Calculated properties

- Cu (space group Fm-3m), pair of substitutional rhodium (replacing copper) and interstitial carbon atoms, 108-site supercell: RPBE on rescaled r²SCAN geometries (remark: not checked against measurements; only an order of magnitude, with no vibrational entropy) log₁₀ K_eq for the pairing reaction X + Y ⇌ XY at 100 °C (dilute limit, concentrations normalized per host atom) 8.2, log₁₀ K_eq for the pairing reaction X + Y ⇌ XY at 400 °C (dilute limit, concentrations normalized per host atom) 4.9